Computed values

compound  symmetry  system  theory  mean distance to the closest neighbouring atom [Å]  slab thickness d between the centres of the outermost atoms [Å]  minimum interatomic distance [Å]
AgAu5  C2/m  (110) slab, 5.4 Å film  GGA-PBEsol  2.717  4.122  2.704
InTi2C MAX phase  -  (11-20) slab, 7.8 Å film  GGA-PBEsol  2.264  6.140  1.986
HfSi  P6_3/mmc  (11-20) slab, 5.6 Å film  GGA-PBE  2.645  3.732  2.617
TiSiC2  P63mc  (10-10) surface, 14.0 Å film  GGA-PBE  1.910  13.28  1.789
AlGa2NAs2  I-4m2  (100) slab, 7.6 Å film  GGA-PBE  2.204  6.378  1.935
Ni2CeSiGe  I4mm  (100) slab, 6.1 Å film  GGA-PBE  2.420  4.403  2.204
ordered In0.5Al0.5N  R3m  (11-20) slab, 5.0 Å film  GGA-PBEsol  1.894  3.618  1.809
epsilon-TaN  P-62m  (10-10) slab, 7.5 Å film  GGA-PBEsol  2.078  5.590  2.043